Computed values

According to r2SCAN+rVV10, Ag4NiTe4 (R-3) has a D_calc of 8.15 g/cm³, a formation energy ΔEcp relative to the most competing phases of 30 meV atom⁻¹, a cohesive energy per atom of 3.17 eV/atom and a density of states at the Fermi energy of 0.25 per eV per atom.
According to r2SCAN+U, CuMgV2O6 (copper magnesium vanadium oxide) (P1) has a D_calc of 4.76 g/cm³ and a formation energy ΔEcp relative to the most competing phases of 40 meV atom⁻¹.
At the r2SCAN+rVV10 level, LaNbS4 (Pc) shows a D_calc of 4.88 g/cm³, a formation energy ΔEcp relative to the most competing phases of 107 meV atom⁻¹ and a cohesive energy per atom of 5.48 eV/atom.
At the PBEsol level, LiV2O4 spinel shows a D_calc of 4.27 g/cm³, a formation energy ΔEcp relative to the most competing phases of 8 meV atom⁻¹ and a density of states at the Fermi energy of 0.16 per eV per atom.
At the r2SCAN level, Y3CuO5 (yttrium copper oxide) (R-3) shows a D_calc of 4.35 g/cm³, a formation energy ΔEcp relative to the most competing phases of 125 meV atom⁻¹ and a cohesive energy per atom of 6.57 eV/atom.
According to r2SCAN, Ge2Si (P-3m1) has a D_calc of 4.40 g/cm³, a formation energy ΔEcp relative to the most competing phases of 9 meV atom⁻¹ and a cohesive energy per atom of 4.13 eV/atom.
Experimentally, LaP2 (high-temperature LaAs2 type, Cc) has a density of 4.86 g/cm³ (single crystal). At the r2SCAN+rVV10 level, LaP2 (lanthanum phosphide) (P21/c) (non-spin-polarized) shows a D_calc of 4.89 g/cm³ and a cohesive energy per atom of 5.05 eV/atom.
Experimentally, Zn3N2 (Ia-3) has a density of 6.2 g/cm³ (powder). According to r2SCAN, Zn3N2 (zinc nitride) (R-3m) (non-spin-polarized) has a D_calc of 5.75 g/cm³ and a cohesive energy per atom of 2.82 eV/atom.
According to r2SCAN+rVV10, CoHfS3 (cobalt hafnium sulfide) (Pnma) has a D_calc of 5.47 g/cm³, a formation energy ΔEcp relative to the most competing phases of 145 meV atom⁻¹ and a cohesive energy per atom of 5.32 eV/atom.
At the r2SCAN level, Cu3ScO3 (P63/mcm) shows a D_calc of 5.78 g/cm³, a formation energy ΔEcp relative to the most competing phases of 257 meV atom⁻¹ and a cohesive energy per atom of 4.91 eV/atom.
At the r2SCAN level, LiMn2F9 (lithium manganese fluoride) (P321) shows a D_calc of 3.42 g/cm³, a formation energy ΔEcp relative to the most competing phases of -15 meV atom⁻¹ and a cohesive energy per atom of 4.06 eV/atom.
According to r2SCAN, Cs8TeSe3 (Pm-3m) has a D_calc of 3.76 g/cm³, a formation energy ΔEcp relative to the most competing phases of 5 meV atom⁻¹ and a cohesive energy per atom of 2.54 eV/atom.
At the r2SCAN level, Mg3Cd2O5 (P21/m) shows a D_calc of 5.79 g/cm³, a formation energy ΔEcp relative to the most competing phases of 66 meV atom⁻¹ and a cohesive energy per atom of 4.37 eV/atom.
According to r2SCAN, Mg7Zn2Fe21O39N (Cm) has a D_calc of 4.70 g/cm³, a formation energy ΔEcp relative to the most competing phases of 58 meV atom⁻¹ and a cohesive energy per atom of 5.13 eV/atom.
According to r2SCAN+U, Fe3WO6 (Ia-3) has a D_calc of 6.81 g/cm³ and a formation energy ΔEcp relative to the most competing phases of 143 meV atom⁻¹.
According to r2SCAN, pyrochlore Ca2Sb2O7 has a D_calc of 5.23 g/cm³, a formation energy ΔEcp relative to the most competing phases of 27 meV atom⁻¹ and a cohesive energy per atom of 4.98 eV/atom.